{"compound": "H2S adsorbed on α-quartz SiO2(0001) with 9.7 geminal silanols per nm²", "system": "coverage 0.70 per nm², intact", "method": "rev-vdW-DF2//r²SCAN+rVV10", "remark": "the same calculation in r2SCAN+rVV10 missed its lab check", "adsorption energy (negative if bound) [eV]": -0.21}